According to r2SCAN, LiB2C2 (space group Pnnm) has a contribution of carbon p states to the DOS at the Fermi energy of 0.172 per eV per atom of any kind.
At the r2SCAN level, B1 C2 Sc2 (space group I4/mmm) shows a contribution of carbon p states to the DOS at the Fermi energy of 0.053 per eV per atom of any kind.